low-density amorphous InGaZnO4 (5.24 g/cm³), O atom (bonded to 4 In at 2.11 to 2.25 Å), quenched sample no. 2, free of defects by r2SCAN with semicore states (remark: such values missed their lab check; a learned potential made the glass) → ¹⁷O quadrupolar coupling constant C_Q -2.25 MHz